Calculated properties

HSEsol predicts that RbInPo(001) surface (Cmcm) (film 13.8 angstroms in thickness) has a calculated bandgap energy of 0.64 eV.
DFT-PBEsol predicts that Ti₂WCo (Cmmm) has a vt (polycrystal) of 2.619 km/s and a θD^el of 362.3 K.
DFT-PBEsol gives Ta4Mo3 (R-3m) a formation energy per atom of -0.17 eV per atom.
DFT-r2SCAN predicts that the v(Zn)× defect (site 3 of 4) in ordered ZnSe₀.₂₅Te₀.₇₅ (P3m1) (cell size N_atoms = 32) has a mean radial shift ⟨Δr⟩ of the defect's first neighbours (negative if inward) of -0.141 angstrom and a maximum atomic displacement in the host lattice of 0.208 angstrom.
PET-OMAD-S (machine-learned potential) predicts that the Se(Te) defect in Pd₂BiTe₃ (P3̄m1) (on 1 of 18 sublattice sites) has a substitutional energy of 0.04 eV.
DFT-r2SCAN gives Cd substituting for Ga in CaMg5Ga2 (Immm) (1 in 6) (remark: doubtful: the k-mesh, or the interpolation on it, may be too coarse) a length of lattice vector a of 3.911 angstrom, a b lattice parameter of 8.627 angstrom and a c-axis lattice parameter of 10.87 angstrom.
SCAN+rVV10 predicts that TiRhAs(110) surface (F4̄3m) (film 8.2 angstroms in thickness) (remark: doubtful: it includes the strain energy of another functional's geometry) has a surface energy γ of 2.11 J/m^2.
DFT-r2SCAN predicts that a neutral Pt vacancy (site 3 of 4) in Nb2Pt9Al (P4/mmm) (24-atom cell) (remark: doubtful: the average over energy may be far from the value at the Fermi level itself, and can even change the other way) has a DOS within ~0.4 eV of EF of 0.616 states/eV per atom.
DFT-PBEsol predicts that As substituting for P in Pa3P4 (I-43d) (1 in 16) has a substitutional energy of 0.48 eV.
DFT-HSE06 predicts that MnNiS4 (C2/m) (remark: doubtful: it includes the strain energy of another functional's geometry) has a formation energy per atom of -0.38 eV per atom.
optB88-vdW gives BaSr₃Pd₄Te₄ (C2) (remark: doubtful: it includes the strain energy of another functional's geometry) an E_mix (ref. BaPdTe and SrPdTe, both I41md) of 5.191 meV/atom.
DFT-PBEsol predicts that Ta5W3 (R32) has a DOS within ~0.4 eV of EF of 0.983 states/eV per atom and a ΔH_mix from the Pm3̄n end members Ta and W of 13.03 meV/atom.
DFT-HSE06 predicts that HfZrCoSi₂(100) surface (I4̄m2) (film 3.8 angstroms in thickness) has a DOS within ~0.2 eV of EF of 0.218 states/eV per atom, a spin polarisation in the vicinity of the Fermi level of 14.87 % and a largest on-site spin moment of 1.635 μ_B.
r2SCAN+SOC gives the Cuᵢ× defect in ScIn₂S₄ (Imma) (vs. pure elements, 28 atoms/cell) (remark: doubtful: it includes the strain energy of another functional's geometry) a defect formation energy of 0.26 eV.
In the lab, undoped SrCu2GeS4 (trigonal) shows a band gap of 2.8 eV. r2SCAN+SOC predicts that the S(Cu)× defect in SrCu₂GeS₄ (P3₂21) (cell size N_atoms = 24) has a calculated widest gap in the density of states around EF of 1.567 eV and a calculated energy gap between occupied and unoccupied states of 0.000 eV.
DFT-PBEsol predicts that the v(Ag)× defect (site 1 of 3) in Ag₃In (C2/m) (cell size N_atoms = 32) has a DOS within ~0.4 eV of EF of 0.319 states/eV per atom.
DFT-HSE06 predicts that TiAgZnIn(110) surface (P4mm) (film 8.4 angstroms in thickness) (remark: doubtful: it includes the strain energy of another functional's geometry) has a surface energy γ of 1.21 J/m^2.
r2SCAN+rVV10 predicts that La₂NiAgZn (P2₁/m) has a DOS within ~0.4 eV of EF of 0.729 states/eV per atom.
SevenNet-0 (machine-learned potential) predicts that Hf₂Mn₃Ge(101̄0) surface (P6₃/mmc) (film 8.5 angstroms in thickness) has a surface energy γ of 2.06 J/m^2.
DFT-r2SCAN predicts that ScNiP(010) surface (Pnma) (film 7.4 angstroms in thickness) has an electron affinity χ of 3.87 eV.
DFT-HSE06 gives S substituting for O in LiLa2FeO6 (R-3) (16.7% S) (remark: not the ground state) a c-axis lattice parameter of 13.39 angstrom, an average bond length at the dopant site (2 nearest neighbors) of 2.481 angstrom and a change in cell volume per atom of 21.80 %.
DFT-r2SCAN gives Cd4SeS3 (Amm2) a formation energy per atom of -0.78 eV per atom.
DFT-r2SCAN gives the P(S) defect (site 4 of 6) in CdS (Cm) (on 1 of 24 sublattice sites) (remark: doubtful: the moment doesn't fit the electron count, so bands are partly filled on this k-mesh) a net μ_spin per cell of 0.778 μ_B and a largest on-site spin moment of 0.296 μ_B.
r2SCAN+D3(BJ) gives the Ta(Ti) defect (site 2 of 2) in TiSi₃C₄ (P3m1) (25% Ta doping) (remark: doubtful) a net μ_spin per cell of 0.469 μ_B and a largest on-site spin moment of 0.093 μ_B.
PBEsol+DMFT predicts that FeCo7 (P-6m2) has a highest long-lived on-site d-electron moment in the paramagnetic (PM) phase of 1.597 μ_B, a largest instantaneous d-electron local moment of 2.322 μ_B and a quasiparticle mass renormalization of 2.232.
r2SCAN-L predicts that MnW₃B₈ (Pm) (remark: doubtful: it includes the strain energy of another functional's geometry) has an E_mix (ref. MnB₂ and WB₂, both R3̄m) of 10.06 meV/atom.
DFT-PBEsol predicts that Mg₃Au₂In₄ (C2/m) has a DOS within ~0.4 eV of EF of 0.329 states/eV per atom.
DFT-r2SCAN predicts that SrCo₂GeP(100) surface (I4mm) (film 7.5 angstroms in thickness) has a DOS within ~0.2 eV of EF of 0.642 states/eV per atom.
Experimentally, NpAl2 (Fd-3m) has an ordered moment of 1.5 μB (cubic Laves phase (MgCu2 type), for Np, neutron diffraction or Mössbauer). MGGAC predicts that NpAl2 (Fd-3m) has a DOS within ~0.4 eV of EF of 1.828 states/eV per atom, a spin polarisation in the vicinity of the Fermi level of 78.34 % and a largest on-site spin moment of 4.086 μ_B.
DFT-HSE06 predicts that D019 Co₃Pt(0001) surface (P6₃/mmc) (film 4.1 angstroms in thickness) has a workfunction of 4.58 eV.
DFT-PBEsol predicts that the (110) surface of Y4AgIn (P4/mmm) (7.5 Å film) has a DOS within ~0.2 eV of EF of 1.112 states/eV per atom.
DFT-PBEsol gives a neutral Zn vacancy (next to 1 Ca, 4 Ir and 5 Zn) in CaIr4Zn8 (I4/mmm) (26-atom cell, from the pure elements) a defect formation energy of 1.35 eV.